Calculated properties

MS2 predicts that Nowotny–Juza LiMgAs (-0.75% uniaxial strain along [001]) has a volume of 19.4 Å³ per atom.